InGaZnO4 (amorphous), O atom (neighbours Ga at 1.80 Å (which has 4 O), Zn at 1.87 Å (4 O), In at 2.20 Å (6 O); 3.53 Å from the defect) at an O vacancy (charge 0; the missing O was bonded to 1 Ga and 2 Zn; nearest metals Zn at 1.8 Å, Zn at 2.4 Å, Ga at 3.5 Å, Zn at 3.6 Å and Zn at 3.6 Å) / r²SCAN with a full core hole (remark: such values missed their lab check; a learned potential made the glass; it may ionize in a larger cell; includes a lasting rearrangement of the glass) / ΔE_onset (O K-edge XAS, relative to the same atom without the defect): -0.30 eV / O K-edge XANES centroid shift (same atom, with defect minus without): 0.27 eV